First-principles data

ZrHf3Y3LaO14 [R-3m, rhombohedral] | GGA-PBEsol | E_mix (ref. LaY3Hf4O14 and LaY3Zr4O14, both R-3m): 0.683 meV/atom
ZnSnSb2 [I-42d], Cu substituting for Sn, 1 in 8 | GGA-PBEsol | substitution energy: 1.03 eV
ordered Hf0.5Ti1.5Cu (1 1 0) surface [P4mm, tetragonal], 8.4 Å film | HISS (remark: doubtful: it includes the strain energy of another functional's geometry) | γ_surf: 2.22 J/m^2
Ni2CoMo3Si3 (1 0 0) surface [Imm2, orthorhombic], 3.7 Å film | r²SCAN+rVV10 | DOS within ~0.2 eV of E_F: 0.793 states/eV per atom
Rh2NiS4 [I41/amd, tetragonal], Br at the S position, 1 in 16 | PET-OMat-S (machine-learned potential) | substitution energy: 0.44 eV
Sr3CaGe2O8 [Amm2] | HSE | volume: 12.7 Å³ per atom
ordered In0.8Ga0.2Te0.6Se0.4 (0 1 0) surface [R3m, rhombohedral], 8.4 Å film | HSE (remark: doubtful: it includes the strain energy of another functional's geometry) | γ_surf: 0.12 J/m^2
HfAu2Zn [Fm-3m], (110) surface, 9.2 Å film | GGA-PBEsol | computed band gap: 0.00 eV